Computed values

When BaGaH₅ (space group F4̄3m, No. 216) is calculated with PET-OMAD-S+D3(BJ) (machine-learned potential), the energy of formation is -0.32 eV/atom.
We ran r²SCAN on YLaPdCu (space group F4̄3m, No. 216) (with the lattice vectors of YScPdCu) and found that its mean distance to the nearest neighbour is 2.930 Å and its mean distance from the La site to its 8 nearest neighbours is 2.930 Å.